DFT results

| Formula | Space group | Functional | Remark | Result |
|---|---|---|---|---|
| Ba4As2Se | I-42d, no. 122 | r2SCANh | - | calculated E_g^dir 1.99 eV; calculated E_gap with SO coupling 1.91 eV; theoretical density 5.21 g cm⁻³; decomposition energy ΔE_d (compound minus competing phases) -32 meV/atom |
| CsPb2Nb3O10 | Pmc21 | HSEsol | - | calculated E_g^dir 3.64 eV; calculated E_gap with SO coupling 2.68 eV; theoretical density 6.94 g cm⁻³ |
| BaAlGeN3 | Pmn21, no. 31 | HSE | - | calculated E_g^dir 3.55 eV; calculated E_gap with SO coupling 3.50 eV; theoretical density 5.68 g cm⁻³; decomposition energy ΔE_d (compound minus competing phases) 42 meV/atom |
| Li2TiGeO5 | P4/nmm | HSE | - | calculated E_g^dir 5.85 eV |
| CaTbScO4 | Pnma | HSE | 4f levels left out | calculated E_g^dir 5.01 eV; calculated E_gap with SO coupling 5.00 eV |
| ThSiO4 | I41/a, no. 88 | HSE | - | calculated E_g^dir 6.84 eV; calculated E_gap with SO coupling 6.75 eV |
| CaBi4O9 | P2/c, no. 13 | HSE | - | calculated E_g^dir 2.38 eV; calculated E_gap with SO coupling 2.10 eV |
| YAsS3 | Cmc21, no. 36 | HSE | - | calculated E_g^dir 2.02 eV; calculated E_gap with SO coupling 1.68 eV |
| AlZrF7 | P21/c | HSE | - | calculated E_g^dir 8.11 eV |
| Rb2Ti2O5 | C2/m, no. 12 | HSE | - | calculated E_g^dir 5.15 eV |
| HgCdAs4 | Pc | HSE | - | calculated E_g^dir 1.27 eV; calculated E_gap with SO coupling 1.23 eV |
| InTaN2 | P63/mmc | HSE | - | calculated E_g^dir 1.40 eV; calculated E_gap with SO coupling 0.33 eV |
| Li2Ca2MgSn2Te6 | R3m | HSE | - | calculated E_g^dir 1.27 eV |
| Tl2BiO(BO3) | P-1, no. 2 | r²SCAN | - | calculated E_g^dir 2.60 eV |
| InW3Re3S8 | R3, no. 146 | HSE | - | calculated E_g^dir 1.59 eV |
| AgPt2SeS2 | C2/m | HSE | - | calculated E_g^dir 0.94 eV |
| TmSbO4 | P-1, no. 2 | HSE | 4f levels left out | calculated E_g^dir 4.36 eV; calculated E_gap with SO coupling 4.29 eV |
| RbNaLiTlF6 | C2/c, no. 15 | HSE | - | calculated E_g^dir 5.61 eV; calculated E_gap with SO coupling 5.59 eV |
| GeSb2O7 | C2/c | HSE | - | calculated E_g^dir 2.59 eV; calculated E_gap with SO coupling 2.57 eV |
| LaAl2N3 | Cmc21, no. 36 | r2SCANh | - | calculated E_g^dir 2.94 eV; calculated E_gap with SO coupling 2.76 eV; theoretical density 4.96 g cm⁻³; decomposition energy ΔE_d (compound minus competing phases) 45 meV/atom |
| HgCd2Te2Se | Cmc21, no. 36 | HSE | - | calculated E_g^dir 1.01 eV |
| ScAl3O6 | Pna21, no. 33 | HSE | - | calculated E_g^dir 6.98 eV; theoretical density 3.76 g cm⁻³; decomposition energy ΔE_d (compound minus competing phases) 33 meV/atom |
| Li7GaNb2O10 | P-1, no. 2 | HSE | - | calculated E_g^dir 5.41 eV; calculated E_gap with SO coupling 5.34 eV |
| Cu2W4O13 | P-1, no. 2 | HSE | - | calculated E_g^dir 1.76 eV |
| Cs2HgSiTe4 | P-1, no. 2 | HSE | - | calculated E_g^dir 2.09 eV |
| B3S4Cl | Cmc21 | HSE | - | calculated E_g^dir 3.72 eV |
| CeCmO4 | R-3m, no. 166 | HSE | - | calculated E_g^dir 0.53 eV |
| B2SO6 | P21/c, no. 14 | HSE | - | calculated E_g^dir 8.81 eV |
| ZnSi3C2N2 | Pmn21, no. 31 | r2SCANh | - | calculated E_g^dir 3.06 eV; theoretical density 4.11 g cm⁻³; decomposition energy ΔE_d (compound minus competing phases) 161 meV/atom |
| PtSb2(PO4)2(P2O7)2 | R-3, no. 148 | HSE | - | calculated E_g^dir 2.64 eV |
| K3Ba(CN2)(OCN)3 | P1, no. 1 | HSE | - | calculated E_g^dir 4.07 eV; calculated E_gap with SO coupling 4.07 eV |
| Ca3Ta4O12F2 | R-3m, no. 166 | r²SCAN | - | calculated E_g^dir 4.27 eV |